Task: estimate the r²SCAN+rVV10 result for a surface O atom (bonded to Si, and to In of the adsorbate; 0.3 Å below the adsorbate-free surface's top heavy atom) beside the adsorbed product of the step O-InMe2* + H2O → O-InMe(OH)* + CH4 (earlier: InMe3 binds at O-H and loses Me as CH4) on SiO2(101) (α-cristobalite, single SiOH: 4.9 nm⁻²) (θ = 0.61 nm⁻²) (remark: the product may have lower forms).
Answer: O–Si bond length 1.58 Å and surface–adsorbate O–In bond length 2.01 Å